orthorhombic MoNiPt [Imm2] by r2SCAN -> average imaginary part of the interband relative permittivity (800–2500 nm) 47
tetragonal Tl2NbOF5 [I4mm] by r2SCAN+rVV10 shifted to the HSE06 gap -> photon energy at which the direct absorption coefficient reaches 1 μm⁻¹ 5.24 eV, computed absorption threshold measured from the band-gap energy 0.45 eV, photon energy at which the direct absorption coefficient reaches 10 μm⁻¹ 5.73 eV, direct absorption coefficient at 589 nm 0.00 per μm, ideal PCE at 0.5 μm absorber thickness (direct transitions only) 0.0 %